Calculated properties

At the transition-state theory on r2SCAN+rVV10 level, the reaction [C5H9O2]* + Hf(NMe2)4 → NMe2* + [C5H9O2]Hf(NMe2)3 (Hf(NMe2)4 = tetrakis(dimethylamido)hafnium) at a full inhibitor layer of pivalic acid (bound by tBuCOOH + NH2* → C5H9O2* + NH3; 3.4 per nm²), less one molecule per cell, on amorphous Si₃N₄, surface groups: 4.3 NH₂/nm² + 4.3 NH/nm² (1.16 nm² cell, gas at 10 Pa) (remark: not checked against measurements; from a constrained structure, not a true saddle; its edge-sharing tetrahedra may be unusually reactive; one patch of a glass that a learned potential made; the slab has a lower form; with estimated vibrations) shows a log₁₀ of the Arrhenius prefactor for the surface reaction starting from the adsorbed state, in s⁻¹, at 250 °C of 8.6 and a log10 of the rate constant from the adsorbed state in s⁻¹ at 250 °C of -25.9.
At the DFT-r2SCAN level, the B_{Si}–S_{Si} pair in silicon (Si) (charge 0, C3v symmetry) shows a ⟨d(B–Si)⟩ (defect B, 3 neighbors, 64-site cell, 1 k-point) of 2.023 angstrom, a ⟨d(S–Si)⟩ (defect S, 3 neighbors, 64-site cell, 1 k-point) of 2.337 angstrom and a total spin magnetic moment of 1 μB.
According to r2SCAN-D4//rev-vdW-DF2, gaseous InC8H18NO in the saturated vapor over solid In2(C6H12NO)2(Me)4 (C6H12NO has SMILES CC([O-])=NC(C)(C)C) (molecular crystal, space group P-1, hypothetical packing copied from the Al analogue) (remark: the same calculation in rev-vdW-DF2 missed its lab check on differences between like compounds; melting and decomposition are ignored; this method overstates metal-organics' vapor pressures, on average over tenfold) has a mole fraction in the saturated vapor at a total pressure of 1 Torr of 0.17.
According to ωB97M-V//ωB97X-D3(BJ), gaseous MoO2Cl(NEt2) (name: chloro(diethylamido)dioxomolybdenum) (remark: not checked against measurements; the ion is at best metastable) has an adiabatic IP of 8.81 eV.
According to ωB97X-D3(BJ), the gas-phase addition MoO2Cl2 + BCl3 → MoO(BCl2O)Cl3 has an internuclear distance R(B-Cl) of the ruptured bond in the reaction product of 3.40 angstrom, a MBO of the broken B–Cl bond in the product of 0.00, a Mo–Cl internuclear separation for the product's new bond of 2.28 angstrom, a Mayer's bond order for the new molybdenum-chlorine bond in the reaction product of 1.11, a B–O internuclear separation for the product's new bond of 1.35 angstrom and a Mayer's bond order for the new boron-oxygen bond in the reaction product of 1.28.
At the rev-vdW-DF2 level, MoO2I adsorbed on Mo(321) (remark: this method missed its lab check on binding energies; some starts fell apart, so it may be short-lived) shows a Gibbs free energy change on adsorption (harmonic) at 200 °C and 10 Pa of -5.40 eV, a Gibbs free energy change on adsorption (harmonic) at 300 °C and 10 Pa of -5.09 eV and a Gibbs free energy change on adsorption (harmonic) at 400 °C and 10 Pa of -4.79 eV.
According to B2GP-PLYP-D3(BJ)//ωB97X-D3(BJ), the gas-phase dissociation Si(SiH3)2 → Si(SiH3) + SiH3 (remark: not checked against measurements) has an energy required to break the bond at T = 0 K of 2.64 eV.
According to HSE06//r2SCAN+rVV10, the reaction 1/2 O2(g) → O(surface) on Si0.5Ge0.5(100)-(2×1), with one H on each dimer atom, after adsorbing 1.6 O per nm² (1.23 nm² cell) (remark: r2SCAN+rVV10 missed its lab check on metals; a rebuilt layer, which a real surface needn't reach; one random arrangement of the alloy) has an average ΔE of reaction over the coverage range from zero to the present coverage of -3.49 eV and an average reaction energy from 0.8 per nm² to this coverage of -3.56 eV.
According to B2GP-PLYP-D3(BJ)//ωB97X-D3(BJ), the ZrCl₂(OAc) + Cl⁺ + 2e⁻ channel in the electron ionization of gas-phase ZrCl₃(OAc) (remark: not checked against measurements) has a thermochemical reaction threshold ΔE(0 K) of 17.66 eV.
According to scalar-relativistic r2SCAN, an isolated pair of neutral Sr and Ag atoms (lowest electronic state found, classical scattering by the repulsive part of the potential, by centre-of-mass energy) (remark: not checked against measurements) has a σm at 100 eV of 4.82 Å², a σm at 300 eV of 3.09 Å², a σm at 1000 eV of 1.77 Å² and a σm at 3000 eV of 0.927 Å².
According to optB88-vdW//rev-vdW-DF2, CF₃C(O)O(ads) → CF₂C(O)O(ads) + F(ads) on the Ru(0001) surface (remark: not checked against measurements) has a reaction energy E_rxn, non-interacting separate adsorbates of -0.36 eV.
At the r2SCAN+rVV10 with HSE06 band edges level, B on Cd's site in wurtzite CdSe [P63mc] (in the growth that favours it most, with chemical potentials relative to the elements of -0.15 eV for B and -1.13 eV for Cd) (remark: not checked against measurements) shows a ΔEf(q = +1) with the Fermi energy at the VBM of 0.36 eV and a defect formation energy at mid-gap of 1.16 eV.
According to HSE06 on r2SCAN+rVV10 geometries, a 5-layer stack of WSe2 in AbA BcB CaC BcB CbC stacking (sites lettered from the bottom, anions in capitals) (remark: not checked against measurements) has a valence band maximum at the Γ point with respect to the top-surface vacuum level of -5.224 eV, a layer-resolved VBM weight (layer 1, numbered bottom to top) of 4 %, a layer-resolved VBM weight (layer 2, numbered bottom to top) of 24 %, a layer-resolved VBM weight (layer 3, numbered bottom to top) of 42 %, a layer-resolved VBM weight (layer 4, numbered bottom to top) of 25 % and a layer-resolved VBM weight (layer 5, numbered bottom to top) of 5 %.
According to r2SCAN+rVV10, the reaction Sc (adatom) + Al (top layer) → Sc (top layer) + Al (adatom) (incorporation of an adatom) on clean AlN (112̄0) facet (1.07 nm² cell) (remark: includes a rearrangement of the surface) has an average distance from the top-layer Sc atom to its bonded host neighbors of 2.06 angstrom.
According to DFT-r2SCAN, an O atom (bonded to 2 Ga and 1 Zn; 2.78 Å from the defect) at an O vacancy (charge +2; the missing O was bonded to 1 Ga and 2 Zn; nearest metals Zn at 2.0 Å, Zn at 2.0 Å, Ga at 2.6 Å, Ga at 2.9 Å and In at 3.7 Å) in a-InGaZnO₄ (remark: such values missed their lab check; a learned potential made the glass; includes a lasting rearrangement of the glass) has a NQCC C_Q for ¹⁷O of 4.53 MHz and an EFG asymmetry parameter η of 0.79.
According to rev-vdW-DF2, Cu in place of one Al atom 4.9 Å below the Al/Sc-terminated Al3Sc(111) surface (remark: this method missed its lab check on pure metals) has an E_f(Cu_Al) with respect to solid Cu and Al of 0.30 eV.